Computed values

InGeSe (#166) was studied in r2SCAN+rVV10, where its density equals 5.41 g/cm³, its energy above competing phases equals 6 meV/atom and its cohesive energy equals 3.57 eV/atom.

Within r2SCAN, Ta₈CN₇ (#225) is found to have a density of 15.09 g/cm³, an energy above competing phases of 325 meV/atom, a cohesive energy of 7.50 eV/atom and a states at Fermi level of 0.40 per eV per atom.